First-principles data

Within optB88-vdW, NiCu3Ag2 (P-3m1) (+1% uniaxial strain along [0001]) is found to have a D(E) averaged from about 0.2 eV below to about 0.2 eV above EF of 0.477 states/eV per atom, an energy relative to the unstrained structure of 0.789 meV atom⁻¹ and a uniaxial stress (tension positive) of 1.494 GPa.